DFT results

Ca4BiSe2Cl (I4/mmm) / PBEsol / mean atomic volume: 27.2 Å3/atom
NpSb2 (Cmce) / MACE-MPA-0 (machine-learned potential) / mean atomic volume: 27.3 Å3/atom
half-Heusler TiCoAs / LDA / mean atomic volume: 13.8 Å3/atom
CoNiCu4Al4 (Cm) / r²SCAN / mean atomic volume: 12.9 Å3/atom